{"formula": "tetragonal MgCe", "sg": "P4/mmm, no. 123", "case": "(211) surface plane, MgCe-terminated, with MgCe beneath", "xc": "r2SCAN meta-GGA", "γ_surf [J m-2]": 0.9}